First-principles data

The Ga-Li pair (Ga_Al–Li_Al) in w-aluminium nitride (charge 0, spin 1, about Cs symmetry, nucleus: Al with 4 N at 1.86 to 1.89 Å, 1.89 Å from the atom with the most spin, mean of 2 alike) was studied in HSE06 (remark: the isotropic part lacks core polarization), where its isotropic ²⁷Al HFCC equals -14.1 MHz and its ²⁷Al anisotropic hyperfine constant b (A∥ = a + 2b) equals 0.62 MHz.